* CrP$_{4}$Ru [P2/m]: r²SCAN cell volume per atom 14.8 Å³/atom
* OsP [Pnma]: r²SCAN cell volume per atom 14.1 Å³/atom
* Ta$_{2}$W [I4/mmm]: isotropic Eliashberg theory in PBEsol superconducting critical temperature T$_{c}$ from the isotropic Eliashberg equations 1.5 K
* ordered Ga$_{0.5}$Al$_{0.5}$Sb [P3m1]: r2SCAN+rVV10 cell volume per atom 28.8 Å³/atom
* NiYZn [P-62m]: r2SCAN, for the best-conducting or the mean polarisation lowest plasmon excitation energy (polarization-averaged or polarized along the best-conducting direction) 14.04 eV
* AuBaGe [Imm2]: r²SCAN crystallographic density D$_{x}$ 8.20 g/cm³, formation energy ΔE$_{cp}$ relative to the most competing phases 39 meV per atom, E$_{coh}$ 3.83 eV atom⁻¹, density of states at the Fermi energy 0.16 per eV per atom
* BaLi$_{2}$Te$_{4}$Ti [I-42m]: r²SCAN ΔH$_{f}$ -1.22 eV atom⁻¹
* KSb$_{3}$Te$_{2}$ [P-3m1], gap: HSE06, wavelength: 589, thickness: 30: r2SCAN with independent particles and HSE06's gap, where absorption reaches 1 per μm absorption onset (α = 1 μm⁻¹) 0.56 eV
* O$_{3}$SeZn [Pnma]: HSE06 computed band gap 5.20 eV
* LiHf2N3 [Cmce]: r²SCAN effective mass of electrons 0.28 m₀
* NH4F [P-43m]: the Bethe-Salpeter equation for an X-ray absorption spectrum (on r2SCAN's bands) BSE absorption cross-section at the first N K-edge peak 11.486 Mb
* Ba$_{2}$BiI$_{2}$Sb [P-4m2]: r2SCAN+rVV10 Bi EFG V$_{zz}$ -144.61 10²¹ V/m², η$_{Q}$(Bi) 0.00, highest Bi-209 NQR transition frequency 245.9 MHz